Simulation summary

With r²SCAN on HSE06 geometries, we obtain for the (C<sub>Si</sub>–C<sub>i</sub>) defect complex in 4H-SiC (4H polytype, charge +1, spin 1/2, on the quasi-cubic site of Si, about Cs symmetry, nucleus: C with 1 C at 1.47 Å and 3 Si at 1.92 to 2.04 Å, 2.41 Å from the atom with the most spin) (remark: in a test radical the isotropic part was over 25% off the all-electron value) an isotropic ¹³C hyperfine coupling constant of 35.0 MHz and a ¹³C anisotropic hyperfine parameter b (A∥ = a + 2b) of 2.59 MHz. Calculations on the (C<sub>O</sub>–Ge<sub>Zr</sub>) defect complex in baddeleyite (ZrO<sub>2</sub>) (charge -1, spin 1/2, on the O site with 4 Zr at a mean 2.21 Å, about C1 symmetry, nucleus: C with 1 Ge at 1.91 Å and 3 Zr at 2.32 to 2.50 Å, part of the defect and with the most spin) with r²SCAN on HSE06 geometries (remark: this charge is never the stable one; in a test radical the isotropic part was over 25% off the all-electron value) yield an isotropic ¹³C hyperfine coupling constant of 109 MHz and a ¹³C anisotropic hyperfine parameter b (A∥ = a + 2b) of 63.0 MHz.